First-principles data

[DFT (LDA)] BaCO₃ (#40): calculated VBM–CBM gap = 3.93 eV
[DFT (r2SCAN)] Cs₄Li₄PoTe₃ (#107): volume = 36.2 A^3/atom
[DFT (r2SCAN)] K₂NiBr₅ (#107) (remark: without LO-TO splitting): highest phonon wavenumber at q = 0 (without LO–TO splitting) = 275 cm-1
[r2SCAN-L] MoAl (#129): DOS within ~0.2 eV of E_F = 0.495 states/eV per atom, avg. Fermi velocity v_F = 4.498 10⁵ m/s
[hybrid DFT (HSE06)] LaIn₂Al (#123): DOS within ~0.2 eV of E_F = 0.479 states/eV per atom, arithmetic mean of the Voigt and Reuss shear moduli = 36.25 GPa, Young's modulus (Voigt–Reuss–Hill average) = 89.92 GPa, C11 = 105.9 GPa, C12 = 33.62 GPa, C13 = 34.34 GPa
[hybrid DFT (HSE06)] W₄Ag (#139): DOS within ~0.2 eV of E_F = 0.650 states/eV per atom
[r2SCAN+rVV10] Hf2AgGa (Fm-3m): formation energy from the elements = -0.20 eV atom⁻¹
[hybrid DFT (HSE06)] Sr₃Ga₂O₆ (#139): volume = 13.6 A^3/atom
[optB88-vdW] Ta₃Ir₆CuAu₂ (#71) (remark: doubtful: it includes the strain energy of another functional's geometry): formation energy from the elements = -0.36 eV atom⁻¹
[PBEsol+DMFT] orthorhombic FeS₂: largest long-lived d-shell local moment in the paramagnetic state = 0.025 Bohr magnetons, highest instantaneous on-site magnetic moment of the d electrons = 1.416 Bohr magnetons
[DFT (LDA)] BaSrAuAs (#216) (remark: without LO-TO splitting): highest phonon wavenumber at q = 0 (without LO–TO splitting) = 124 cm-1
[hybrid DFT (HSE06)] Ba₂MgSe₃ (#71): formation energy from the elements = -1.86 eV atom⁻¹